Compound; System; Method; Remark; Harmonic wavenumber of the band's lowest mode [cm-1]; Harmonic wavenumber of the band's highest mode [cm-1]; Harmonic wavenumber (as seen by a field normal to the surface) [cm-1]; Harmonic wavenumber (as seen by a field parallel to the surface) [cm-1]
α-cristobalite SiO2(101) with 4.9 single silanols per nm²; "band of the rock of CH3 bonded to Si (the higher in wavenumber of 2 such; 4 modes per cell) at the reacting site after the step O-H* + SiMe3(NC4H8) → O-SiMe2(NC4H8)* + CH4, 1.6 nm² cell"; r²SCAN+rVV10; "such values missed their lab check in r2SCAN+rVV10; the product may have lower forms"; 823; 865; 860; 848